formula & symmetry & system & functional & remark & result \\
\hline
SnSiN₂ & Ima2 & - & DFT-PBEsol & - & average ε_∞ 10.14; static refractive index n(0) averaged over directions 3.184 \\
Ni₂Ti (101̄0) & P6₃/mmc & 4.1 Å film & r2SCAN+rVV10 & - & surface energy σ 2.6 J/m2 \\
Ta₂Y₂C₃ & C2/m & - & DFT-HSE06 & - & near-Fermi-level density of states (DOS, window half-width ≈ 0.2 eV) 0.324 states/eV per atom \\
NbHf₂TiC₄ & P2/m & - & DFT-r2SCAN & - & near-Fermi-level density of states (DOS, window half-width ≈ 0.4 eV) 0.228 states/eV per atom \\
In₅Y₄La & P4/mmm & - & DFT-HSE06 & - & near-Fermi-level density of states (DOS, window half-width ≈ 0.4 eV) 0.440 states/eV per atom \\
Mo₃S₂Se₄ & Cm & - & MACE-MPA-0+D3(BJ) (machine-learned potential) & - & lowest optical phonon frequency at Γ (imaginary shown as negative) 94.76 cm-1 \\
PtPd₂Ti₃Ge₂Si & Amm2 & - & DFT (LDA) & doubtful: it includes the strain energy of another functional's geometry & excess enthalpy over a mechanical mixture of P6̄2m Ti₃Pd₃Ge₂Si and P6̄2m Ti₃Pt₃Ge₂Si -4.746 meV per atom \\
NaSrAs & F-43m & (110) surface, 15.1 Å film & revTPSS & - & E_vac − E_CBM 2.5 eV \\